Simulation summary

1. rhombohedral GeTe (11-20) covered by PtSi (011): r2SCAN+rVV10 with HSE06 band edges (remark: this method failed a lab check: a barrier's change between two metals on one substrate) n-type Schottky barrier height 0.512 eV
2. Fm-3m Al(111) on Pm-3m NbIr3(111): r2SCAN+rVV10 separation work 4.97 J m-2, shortest interatomic distance across the interface 2.54 Å, work function of Al minus that of NbIr3 -1.31 eV
3. Hf3Pt gate electrode on amorphous ZrO2: DFT-r2SCAN (remark: a learned potential made the glass) Φ_m,vac (separated metal slab) 3.64 eV, unrelaxed W_sep 4.42 J m-2
4. LaRhO3 (110)/RuP2 (010) interface: r2SCAN+rVV10 separation work 2.21 J m-2, shortest interatomic distance across the interface 1.54 Å, interface dipole barrier -1.16 eV